Calculated properties

rVV10 predicts that rhombohedral ordered Ga0.2Al0.8As (#160) has a theoretical E_g (direct) of 1.146 eV. PBEsol gives hexagonal HfN (#194) (optimized from the NiAs prototype) (remark: doubtful) an average v_F of 5.599 10⁵ m/s. PET-OMat-S (machine-learned potential) gives monoclinic TaVW2 (#10) a softest optical mode frequency at q = 0 (negative if unstable) of 128.2 cm⁻¹. PBEsol predicts that Ru2GeSi (Pmc21) has a density of 9.048 g/cm^3, a mean distance to the closest neighbouring atom of 2.460 Å, an a of 2.981 Å, a unit-cell edge length b of 6.385 Å, a c of 5.841 Å and an average Ru-site bond length (10 nearest neighbors) of 2.667 Å. PBE+D3(BJ) gives monoclinic Ga4Te2SeS (#6) a direction-averaged hole mass m_h (harmonic mean) of 0.234 m₀, a modulus of rigidity (Hill average) of 17.36 GPa, a Young's modulus E in the Hill approximation of 43.44 GPa, a VRH Poisson's ratio of 0.251 and a longitudinal wave velocity of the polycrystalline aggregate of 3.213 km s⁻¹. SevenNet-l3i5 (machine-learned potential) gives monoclinic K2AuF4 (#12) a softest optical mode frequency at q = 0 (negative if unstable) of -85.37 cm⁻¹. PBEsol gives orthorhombic Ti2TaCo6Al3 (#25) a formation enthalpy of -0.4 eV atom⁻¹. WC gives a nanosheet of C (ε_biax = -0.8% in plane) a theoretical VBM–CBM gap of 0.0 eV. PBEsol predicts that MgCd3S2Se2 (P3m1) has a bulk modulus B_0 of 55 GPa. rev-vdW-DF2 predicts that orthorhombic RuGa2 (#70) (remark: doubtful: the gap is so narrow that the bands may be crossed or inverted) has a theoretical E_g (direct) of 0.864 eV. PW91 predicts that orthorhombic K4CuCrS4 (#23) ((001)-plane biaxial strain: +1%) has a density of states within about 0.2 eV of the Fermi energy of 0.517 states/eV per atom, a spin polarization near the Fermi level of 100 % and a largest local spin magnetic moment μ_spin of 2.739 Bohr magnetons. PBEsol gives a nanosheet of GaTe (ε_biax = +2% in plane) an elastic strain energy of 5.923 meV atom⁻¹ and an avg. in-plane σ_2D (tension > 0) of 1.385 N/m. PET-OMat-S (machine-learned potential) predicts that monoclinic CoPt4Ni3Si8 (#6) (+1.6% axial strain in the [001] direction) has an atomic volume of 14 Å^3/atom. WC gives triclinic ordered W0.25Mo0.75 (#2) (remark: doubtful: it includes the strain energy of another functional's geometry) an energy difference ΔE with respect to the P2/m ordered configuration of -1.105 meV atom⁻¹. LDA predicts that trigonal VSiCSn (#156) has a density of states within about 0.4 eV of the Fermi energy of 0.787 states/eV per atom, a spin polarization near the Fermi level of 14.56 % and a largest local spin magnetic moment μ_spin of 1.575 Bohr magnetons. PET-MAD-S 1.6 (machine-learned potential) gives hexagonal Li2NCl (#187) a softest optical mode frequency at q = 0 (negative if unstable) of 49.65 cm⁻¹.